Crystal & System & Method & Remark & Shortest C-O bond distance [Å] & Longest C–O bond length [Å] & d_C-C [Å] & Height h above the top non-H atom of the adsorbate-free slab [Å] \\
\hline
clean a-Al$_2$O$_3$ slab & C atom (bonded to 2 O and C) of intact adsorbed acetic acid, adsorption density 0.90 nm⁻² & r2SCAN+rVV10 & one small patch, and a learned potential made the glass; at best metastable, as a reacted form is lower & 1.26 & 1.29 & 1.48 & 1.1 \\